Calculated properties

Formula; Space group; Functional; Result
Pd5Cu2Si; Pbam; r²SCAN; "optical absorption per unit volume of a small spherical particle in water between 400 and 700 nm 19 μm²/μm³; optical absorption per unit volume of a small spherical particle in water between 700 and 1350 nm 4.4 μm²/μm³"
tetragonal Hf5In3; #123; r²SCAN; maximum ρλ over the transport axes 33.8 ×10⁻¹⁶ Ω m²
triclinic BaO6H4; #1; r²SCAN; calculated smallest valence-to-conduction band separation at the same k-point 3.69 eV
Y3PdGa5; P-62m; r²SCAN; "C11 159 GPa; C12 50.7 GPa; C13 61.0 GPa; C33 169 GPa; C44 83.2 GPa"